Simulation summary

crystal & symmetry & case & functional & remark & result \\
\hline
η-carbide-type Cu$_{2}$Ti$_{4}$O & - & Zn-for-Cu substitution, 1/8 substitution & DFT (r2SCAN) & - & a-axis length 11.41 Å; ⟨d$_{NN}$⟩ (dopant site, 12-fold coordination) 2.723 Å; volume change per atom 0.479 % \\
Pt$_{2}$IrBa$_{6}$ & R$\bar{3}$ & La-for-Ba substitution, 1/24 substitution & hybrid DFT (HSE06) & - & ΔE$_{sub}$ -0.53 eV \\
Al$_{6}$Pt$_{4}$Ba & P$\bar{6}$m2 & neutral native Al interstitial, 33-atom simulation cell, with respect to the elemental phases & PET-MAD-S 1.6 (machine-learned potential) & - & energy of formation 2.12 eV \\
Al$_{5}$GaFe$_{4}$ & P4/mmm & - & DFT-PBEsol & - & V/N 12.2 Å^3/atom \\
(10$\bar{1}$0) MoTiC$_{2}$ surface & R$\bar{3}$m & thickness t = 3.5 Å & N12-SX & - & calculated energy gap 0.00 eV \\
Zn$_{5}$Rh$_{2}$La & Immm & - & DFT (r2SCAN) & - & DOS within ~0.4 eV of E$_{F}$ 0.446 states/eV per atom \\
Al$_{7}$InN$_{8}$ & Cm & neutral Al vacancy (site 3 of 5), 32-atom host supercell & DFT (r2SCAN) & - & total spin moment per cell 3 Bohr magnetons; largest atomic spin magnetic moment 0.616 Bohr magnetons \\
Mn$_{4}$V$_{3}$Si & R$\bar{3}$m & As-for-Si substitution, 1/4 substitution & DFT (r2SCAN) & doubtful & a-axis length 4.014 Å; c lattice constant 19.89 Å; ⟨d$_{NN}$⟩ (dopant site, 14-fold coordination) 2.635 Å; volume change per atom 0.000 % \\
Al$_{5}$AgCo$_{4}$ & P4/mmm & - & SG4 & - & calculated energy gap 0.00 eV \\
SiSn & P1 & - & DFT-PBEsol & - & DOS within ~0.4 eV of E$_{F}$ 0.114 states/eV per atom \\
Sc$_{3}$N$_{2}$ & P$\bar{3}$m1 & - & v2-sregTM & - & DOS within ~0.4 eV of E$_{F}$ 0.362 states/eV per atom \\
CoTa & P6$_{3}$/mmc & neutral Ta-on-Co antisite, in the cobalt-rich limit, using a cell of 36 atoms & DFT-PBEsol & - & energy of formation 1.59 eV \\